1. CsRb3K2As2 in P3m1: MS-PBEl calculated minimum vertical band gap 0.550 eV